{"compound": "Ru(dmbd)(CO) adsorbed on Ru/Si-terminated CsCl-type RuSi(110)", "system": "dmbd: 2,3-dimethylbutadiene", "method": "rev-vdW-DF2", "shortest bond from adsorbate Ru to surface Si [Å]": 2.44, "shortest bond from adsorbate Ru to surface Ru [Å]": 2.67, "shortest bond from adsorbate C to surface Ru [Å]": 2.06, "longest Ru-C bond length within the adsorbate [Å]": 2.21, "longest C-C bond length within the adsorbate [Å]": 1.50, "C-O bond length within the adsorbate [Å]": 1.19}